1. Bi2Te2S/GeBi2Te4 van der Waals heterostructure: HSE06 with a spin-orbit shift calculated Eg(GeBi2Te4) 0.532 eV, calculated Eg(Bi2Te2S) 0.576 eV
2. WSi2N4/Bi2Se3 van der Waals heterostructure: HSE06 with a spin-orbit shift (remark: unreliable, as it has next to no gap) calculated Eg(Bi2Se3) 0.792 eV, calculated Eg(WSi2N4) 2.730 eV
3. Bi2Te2Se/MgPSe3 van der Waals heterostructure: HSE06 with a spin-orbit shift calculated Eg(MgPSe3) 3.039 eV, calculated Eg(Bi2Te2Se) 0.506 eV
4. BiBrTe/MoS2 van der Waals heterostructure: HSE06 with a spin-orbit shift calculated Eg(MoS2) 2.074 eV, calculated Eg(BiBrTe) 1.226 eV
5. PbFI on BiClTe: HSE06 with a spin-orbit shift calculated Eg(BiClTe) 1.337 eV, calculated Eg(PbFI) 2.692 eV
6. BiTeBr on WSi2N4: HSE06 with a spin-orbit shift (remark: unreliable, as it has next to no gap) calculated Eg(WSi2N4) 2.730 eV, calculated Eg(BiTeBr) 1.226 eV
7. HfS3 on BiOI: HSE06 with a spin-orbit shift calculated Eg(BiOI) 1.938 eV, calculated Eg(HfS3) 1.937 eV
8. GeBi2Te4/PtS2 van der Waals heterostructure: HSE06 with a spin-orbit shift calculated Eg(PtS2) 2.621 eV, calculated Eg(GeBi2Te4) 0.532 eV